DFT results

crystal	theory	remark	result
P-3m1 BaMg2As2(0001) on R-3m Bi2Te2Se(0001)	r2SCAN+rVV10 with HSE06 band edges	-	valence band lineup (BaMg<sub>2</sub>As<sub>2</sub> measured from Bi<sub>2</sub>Te<sub>2</sub>Se) 1.01 eV; conduction band lineup (BaMg<sub>2</sub>As<sub>2</sub> measured from Bi<sub>2</sub>Te<sub>2</sub>Se) 2.29 eV
film of Na(100) on PrMg(100), lattice match 2	r2SCAN+rVV10	-	ideal work of separation 0.774 J m⁻²; minimum interfacial distance 3.27 Å; contact potential difference (CPD) -0.838 eV
Al on AlSb(110)	r2SCAN with HSE06 band edges	this method failed a lab check: a barrier's change between two contacts on one III–V crystal; this method failed a lab check: a barrier's change between two nitrides or other such compounds on Si or Ge	Schottky barrier to the conduction band 0.896 eV; Schottky barrier to the valence band 0.675 eV
interface of PbHf<sub>0.5</sub>Zr<sub>0.5</sub>O<sub>3</sub> with BaSnO<sub>3</sub>, pseudomorphic on BaSnO<sub>3</sub>(001)	a dielectric-dependent hybrid + SOC	this method failed a lab check: barrier for electrons	conduction band lineup (BaSnO3 measured from PbHf0.5Zr0.5O3) -1.58 eV